Calculated properties

Task: estimate the DFT (r2SCAN) result for Ta at the fcc Rh Σ7 (321)[-111] symmetric tilt GB (solute on the Rh site 1.9 Å away from the interface plane, boundary area of 0.81 nm² per solute atom) (remark: this method missed its lab check).
Answer: solute segregation energy, referenced to a substitutional site in bulk Rh (negative values favour segregation) -0.06 eV